Computed values

Task: estimate the r²SCAN+rVV10 result for C18H48Si4Sn (R3).
Answer: nearest neighbours (C–H) 1.09 Å, nearest neighbours (Si–C) 1.88 Å, nearest neighbours (Sn–C) 2.19 Å and nearest neighbours (Si–Si) 2.35 Å

Q: What does HSE give for LiErO2 (I41/amd) (remark: 4f levels left out)?
A: The calculated least direct gap is 5.99 eV.

Q: What does r²SCAN give for CaPb2PuO6 (P21/c)?
A: The electron density of states mass is 6.6 m_e, the effective density of conduction states at 300 K is 4.3e+20 per cm³, the distance to the next conduction band of its spin is 0.00 eV, the distance to the conduction bottom of the other spin is 0.59 eV, the hole mass is 4.7 m_e and the hole density of states mass is 3.8 m_e.

Q: What does r²SCAN give for V5CrGa2 (P-4m2)?
A: The log moment slope with log volume is 2.46 and the hydrostatic bulk modulus is 128 GPa.